First-principles data

According to DD-r2SCAN, S on O's site in α-Al2O3 in R-3c (net spin 1 μB at charge +3 and 0 μB at charge +2, in a metastable form at charge +3) (remark: one charge is never the lowest (negative U); such values missed their lab check) has an E(q = +3, Req of q = +2) − E(q = +3, Req of q = +3) of 1.50 eV, a HR factor, q = +3, starting at the q = +2 geometry of 32, an effective phonon energy ħΩ in charge state +3, along the +3/+2 configuration coordinate of 39 meV, an E(q = +2, Req of q = +3) − E(q = +2, Req of q = +2) of 2.11 eV, a HR factor, q = +2, starting at the q = +3 geometry of 42 and an effective phonon energy ħΩ in charge state +2, along the +3/+2 configuration coordinate of 45 meV.